Compound & Symmetry & Case & Method & Remark & Result \\
\hline
HfN & P6_3/mmc & under biaxial strain of +3% in the (0001) plane & GGA-PBEsol & - & energy difference ΔE with respect to the unstrained lattice 38.93 meV/atom; mean in-plane stress σ∥ (positive = tensile) 17.72 GPa \\
In5PAs2Sb2 & Imm2 & under biaxial strain of +3% in the (001) plane & MACE-MPA-0+D3(BJ) (machine-learned potential) & - & energy difference ΔE with respect to the unstrained lattice 7.756 meV/atom; mean in-plane stress σ∥ (positive = tensile) 1.356 GPa \\
stephanite (Ag5SbS4) & - & under biaxial strain of -2% in the (010) plane & GGA-PBEsol & - & energy difference ΔE with respect to the unstrained lattice 1.408 meV/atom; mean in-plane stress σ∥ (positive = tensile) -0.529 GPa \\
GeSiO4 & P6_3 & under biaxial strain of -1% in the (0001) plane & CHGNet 0.3.0+D3(BJ) (machine-learned potential) & - & energy difference ΔE with respect to the unstrained lattice 0.681 meV/atom; mean in-plane stress σ∥ (positive = tensile) -0.688 GPa \\
ScTaO4 & P-1 & uniaxially strained by +1% along [100] & GGA-PBEsol & - & energy difference ΔE with respect to the unstrained lattice 0.625 meV/atom; σ_uniaxial (tensile > 0) 2.253 GPa \\
CdZnSe2 & R3m & under biaxial strain of +2% in the (0001) plane & LDA & - & energy difference ΔE with respect to the unstrained lattice 5.920 meV/atom; mean in-plane stress σ∥ (positive = tensile) 2.029 GPa \\
beta-Sn & I4_1/amd & uniaxially strained by -2.4% along [110] & PET-OMAD-S (machine-learned potential) & - & energy difference ΔE with respect to the unstrained lattice 2.825 meV/atom; σ_uniaxial (tensile > 0) -1.465 GPa \\
CsBiF6 & R-3 & [1-100]–[0001] shear strain: +5.4% & PBEsol+D3 & - & energy difference ΔE with respect to the unstrained lattice 0.620 meV/atom; shearing stress 0.223 GPa \\
LiHgP & F-43m & under biaxial strain of +3% in the (111) plane & LDA & - & energy difference ΔE with respect to the unstrained lattice 12.76 meV/atom; mean in-plane stress σ∥ (positive = tensile) 3.641 GPa \\
zinc-blende InP & F-43m & +2% biaxial strain in the (001) plane & LDA & - & energy difference ΔE with respect to the unstrained lattice 5.595 meV/atom; mean in-plane stress σ∥ (positive = tensile) 1.767 GPa \\
SiSn & P3m1 & +2% (11-20) biaxial strain, out-of-plane dimension fixed & GFN1-xTB (tight binding) & - & energy difference ΔE with respect to the unstrained lattice 8.203 meV/atom; mean in-plane stress σ∥ (positive = tensile) 2.383 GPa \\
ilmenite-type MnSnO3 & - & under biaxial strain of -1.5% in the (0001) plane & SevenNet-l3i5 (machine-learned potential) & - & energy difference ΔE with respect to the unstrained lattice 5.012 meV/atom; mean in-plane stress σ∥ (positive = tensile) -4.290 GPa \\
Fe6Co5Ni & Pmmm & uniaxially strained by +1.6% along [010] & MACE-MPA-0 (machine-learned potential) & - & energy difference ΔE with respect to the unstrained lattice 1.354 meV/atom; σ_uniaxial (tensile > 0) 2.277 GPa \\
MoSSe & - & sheet, +4.8% biaxial strain in its plane & PET-OMAD-S (machine-learned potential) & - & energy difference ΔE with respect to the unstrained lattice 59.88 meV/atom; mean in-plane 2D stress (positive = tensile) 6.199 N/m \\
hexagonal Pr2O3 & - & uniaxially strained by -1.5% along [1-100] & SevenNet-l3i5 (machine-learned potential) & - & energy difference ΔE with respect to the unstrained lattice 0.796 meV/atom; σ_uniaxial (tensile > 0) -1.100 GPa \\
Zn5Se3Te2 & Imm2 & +2% uniaxial strain along [001] & Stillinger-Weber (force field) & - & energy difference ΔE with respect to the unstrained lattice 2.006 meV/atom; σ_uniaxial (tensile > 0) 1.305 GPa \\
TlGaTe2 & - & sheet, -0.75% in-plane uniaxial strain perpendicular to the shortest lattice vector & PET-OMat-S+D3(BJ) (machine-learned potential) & - & energy difference ΔE with respect to the unstrained lattice 0.273 meV/atom; uniaxial stress as force per unit width (positive for tension) -0.313 N/m \\
V6CN5 & P2/m & under biaxial strain of +2% in the (001) plane & GFN1-xTB (tight binding) & - & energy difference ΔE with respect to the unstrained lattice 7.020 meV/atom; mean in-plane stress σ∥ (positive = tensile) 5.703 GPa \\
Ga8P7As & R3 & under biaxial strain of -2% in the (0001) plane & GGA-PBEsol & - & energy difference ΔE with respect to the unstrained lattice 8.860 meV/atom; mean in-plane stress σ∥ (positive = tensile) -3.756 GPa \\
Ba2SrTi3O9 & P4/mmm & uniaxially strained by -1.5% along [100] & r²SCAN & - & energy difference ΔE with respect to the unstrained lattice 2.593 meV/atom; σ_uniaxial (tensile > 0) -4.295 GPa \\
YSc2AlN4 & P2/m & -4.5% uniaxial strain along [010] & GGA-PBEsol & - & energy difference ΔE with respect to the unstrained lattice 27.25 meV/atom; σ_uniaxial (tensile > 0) -17.27 GPa \\
SnSiO4 & P2 & under biaxial strain of +1% in the (001) plane & GGA-PBE & - & energy difference ΔE with respect to the unstrained lattice 0.523 meV/atom; mean in-plane stress σ∥ (positive = tensile) 0.572 GPa \\
Al4P3As & Pm & +1.5% (100) biaxial strain, out-of-plane dimension fixed & GGA-PBEsol & - & energy difference ΔE with respect to the unstrained lattice 5.582 meV/atom; mean in-plane stress σ∥ (positive = tensile) 2.820 GPa \\
CoCu & P-6m2 & under biaxial strain of -1.6% in the (11-20) plane & SevenNet-l3i5 (machine-learned potential) & - & energy difference ΔE with respect to the unstrained lattice 5.624 meV/atom; mean in-plane stress σ∥ (positive = tensile) -4.778 GPa \\
cubic Laves phase YRh2 & - & under biaxial strain of -2.25% in the (001) plane & GGA-PBEsol & - & energy difference ΔE with respect to the unstrained lattice 12.89 meV/atom; mean in-plane stress σ∥ (positive = tensile) -5.574 GPa \\
MgSnZn2O4 & P-42m & uniaxially strained by +0.8% along [001] & GGA-PBEsol & - & energy difference ΔE with respect to the unstrained lattice 0.118 meV/atom; σ_uniaxial (tensile > 0) 0.432 GPa \\
InGaN2 & P-4m2 & under biaxial strain of +0.5% in the (001) plane & PET-OMAD-S (machine-learned potential) & - & energy difference ΔE with respect to the unstrained lattice 0.387 meV/atom; mean in-plane stress σ∥ (positive = tensile) 0.922 GPa \\
Sn3SeTe2 & C2/m & uniaxially strained by -1.6% along [010] & PET-MAD-S 1.6 (machine-learned potential) & - & energy difference ΔE with respect to the unstrained lattice 0.911 meV/atom; σ_uniaxial (tensile > 0) -0.597 GPa \\
PdSeS & P2_1/c & +2% axial strain along [001] at fixed cross-section & rev-vdW-DF2 & doubtful & energy difference ΔE with respect to the unstrained lattice 3.479 meV/atom \\
BaLiAgGeSe4 & I-4 & +3% axial strain along [001] at fixed cross-section & GGA-PBEsol & - & energy difference ΔE with respect to the unstrained lattice 2.883 meV/atom; σ_uniaxial (tensile > 0) 1.175 GPa \\
Cd4SSe3 & Cm & uniaxially strained by +2% along [010] & AM05 & - & energy difference ΔE with respect to the unstrained lattice 1.537 meV/atom; σ_uniaxial (tensile > 0) 0.911 GPa \\
Ge3Si & P-3m1 & uniaxially strained by +1.6% along [0001] & r²SCAN & - & energy difference ΔE with respect to the unstrained lattice 3.042 meV/atom; σ_uniaxial (tensile > 0) 2.767 GPa \\